Simulation summary

## TaWB2 in Pmmn, (001) surface
PET-MAD, on structures that it relaxed and DFT didn't results
remark: on the first side of (001), nearest to B
dissociative adsorption barrier of gas-phase N2 (MLIP, on MLIP-relaxed structures): 0.62 eV

## Ti3Al7 in C2/m, (001) surface
PET-MAD, on structures that it relaxed and DFT didn't results
remark: on (001), next to Al and Ti
dissociative adsorption barrier of gas-phase N2 (MLIP, on MLIP-relaxed structures): 0.68 eV
ΔE‡(N2* dissociation, MLIP//MLIP): 1.33 eV
ETS for N2 dissociation (relaxed and evaluated with an ML potential): 0.68 eV
MLIP energy of adjacent coadsorbed N2 fragments (MLIP-relaxed structures): -1.80 eV